DFT results

According to r2SCAN+U, triclinic V4O5F7 (P1) has an effective hole mass mh parallel to [110] of 3.2 m_e.
At the r2SCAN+rVV10 level, monoclinic UY2Rb2Se6 (C2/m) shows an effective hole mass parallel to b of 4.4 m_e and an a-axis hole effective mass of 11 m_e.
According to r2SCAN+rVV10, trigonal Na2PdO6H6 (P-3) has a hole eff. mass (ab plane) of 6.2 m_e and a hole eff. mass (c direction) of 2.3 m_e.
At the r2SCAN meta-GGA level, Bi2TiO5 (Pnma) shows an effective hole mass parallel to b of 0.76 m_e and an a-axis hole effective mass of 3.3 m_e.